Simulation summary

SevenNet-l3i5 (machine-learned potential) gives the (110) surface of B2 ScAl (Pm-3m) (16.6 Å film) a surface energy of 1.1 J/m2.
PBEsol predicts that the (110) surface of CsRbPt3S4 (Fmm2, orthorhombic) (11.0 Å slab) has a surface energy of 0.9 J/m2.
vdW-DF-C09 predicts that the (100) surface of TaWSi4 (Cmmm, orthorhombic) (9.1 Å slab) (remark: doubtful: it includes the strain energy of another functional's geometry) has a surface energy of 2.7 J/m2.
LAK predicts that the (110) surface of AlN (F-43m) (7.8 Å film) (remark: doubtful: it includes the strain energy of another functional's geometry) has a surface energy of 2.5 J/m2.